Simulation summary

formula	system	theory	remark	VBM depth below vacuum [eV]
HfTe2I2	nanosheet	HSE06@PBE	-	5.63
ZnO	sheet	PBEsol	-	4.21
gallium(II) sulfide (GaS)	nanosheet, in-plane strain: -3%, biaxial	HSE06@PBE	-	6.97
MoSeTe	nanosheet, in-plane strain: +2.4%, biaxial	PBE	-	5.13
BaSn3O4	nanosheet	HSE06@PBE	doubtful	3.64
Pt3S3Te2Se	nanosheet, in-plane strain: +2%, biaxial	r2SCAN+rVV10	doubtful	5.23
HfZrS4	nanosheet, uniaxially strained by +3.6% along a shortest lattice vector, transverse dimensions unchanged	r²SCAN	-	6.80
InTe	sheet	r²SCAN	-	5.24
InGaS2	sheet, -1.5% uniaxial strain in its plane, at right angles to a shortest lattice vector	PBE0@PBE	doubtful	7.09
indium monosulfide (InS)	nanosheet	PBEsol	-	6.40
PbPTe3	nanosheet	BLYP	-	5.03
ZrSn2S3Se3	nanosheet	PBEsol	doubtful	6.05
BN	sheet	r2SCAN+D3(BJ)-ATM	-	6.04
WMoSe4	sheet	HSE06	-	5.60
SnGe5S3Se3	sheet	HSEsol	doubtful	4.82
tin diselenide (SnSe2)	nanosheet	RPBE	-	6.04